Computed values

## diamond cubic Si, zirconium interstitial, charge 0, spin 1, about C3v symmetry, nucleus: Si with 4 Si at 2.34 to 2.47 Å and 1 Zr at 2.78 Å, 2.78 Å from the atom with the most spin, mean of 3 alike
PBEsol on HSE06 geometries results
remark: the ground state is unsure; not fully relaxed
spin-up minus spin-down electron count in the atom's Voronoi cell: 0.100 electrons